Simulation summary

| crystal | space group | system | theory | remark | result |
|---|---|---|---|---|---|
| Zn$_{5}$Cu$_{7}$Ni$_{14}$RbTe$_{2}$ | P4mm | - | DFT-r2SCAN | the magnetic order is undecided | largest atomic moment 0.75 μB; magnetisation 0.13 T; size of the spin polarisation at Fermi level 31 %; lead of parallel spins over the best other order 0.0 meV per magnetic atom |
| B4As3P | Pmn21 | - | r2SCAN+rVV10 | - | shear modulus 148 GPa; Young's modulus 334 GPa |
| Ag$_{16}$Cu$_{7}$RhP$_{8}$O$_{32}$ | P1 | - | DFT-HSE06 | - | theoretical band gap 1.27 eV |
| Lu$_{3}$C$_{2}$(40$\bar{1}$) | C2/m | - | DFT-r2SCAN | - | surface energy 1.33 J/m² |
| Zr$_{4}$N$_{5}$(31$\bar{2}$) | C2/m | - | DFT-r2SCAN | - | adsorption energy of whole CH4 in r2SCAN -0.15 eV |
| Ir$_{15}$Os$_{4}$Mo$_{5}$ | P$\bar{3}$m1 | - | DFT-r2SCAN | - | volume 14.3 Å³ per atom |
| AuPd$_{3}$S$_{4}$ | P4$_{2}$/m | - | DFT-r2SCAN | - | bulk modulus 117 GPa |
| Cu2HfI6 | P1 | - | DD-r2SCANH with spin-orbit coupling | - | theoretical band gap 2.85 eV |
| CaHfB$_{2}$O$_{6}$ | R$\bar{3}$ | - | DFT-HSE06 | - | volume 11.3 Å³ per atom |
| Rh$_{2}$LaB$_{2}$ | I4/mmm | - | DFT-PBEsol | - | net moment 0.00 μB per atom |
| NiPrF$_{6}$ | P$\bar{1}$ | - | r2SCAN+U | - | bulk modulus 80 GPa |
| YBa$_{2}$O$_{3}$F | P4/nmm | - | DFT-r2SCAN | - | density 5.49 g/cm³; energy above competing phases 7 meV/atom; cohesive energy 5.98 eV/atom |
| ScCsS$_{2}$ | P3$_{1}$21 | - | DFT-r2SCAN | - | net moment 0.00 μB per atom |
| HgScIO6 | P-31c | (0001) surface | r2SCAN+rVV10 | - | semilocal ionisation energy 7.59 eV; semilocal electron affinity 6.06 eV |
| Al2SbP | I-42d | - | G0W0 with spin-orbit coupling | - | theoretical band gap 1.99 eV |
| Al$_{6}$BeLi$_{4}$SiO$_{8}$N$_{4}$ | Pmn2$_{1}$ | - | r2SCAN+rVV10 | - | bulk modulus 137 GPa |